When the (10-10) surface of wurtzite AlN [P63mc] is calculated with G₀W₀@r²SCAN, with the vacuum from r²SCAN, the G₀W₀ ionisation potential (IP) is 7.48 eV and the G0W0 electron affinity is 1.11 eV. When AlN (P63mc) is measured, the ionisation energy is 9.5 eV (air-exposed epitaxial film, unchanged after sputter and anneal, synchrotron ARUPS) and the electron affinity is 1.9 eV. We ran band alignment in G0W0 (on r²SCAN's bands) on a (001)-oriented surface of F7 Ga1 Sn1 [P2_1] and found that its G₀W₀ ionisation potential (IP) is 14.73 eV and its depth of the G0W0 conduction band minimum below the vacuum level at the most stable surface is 7.18 eV.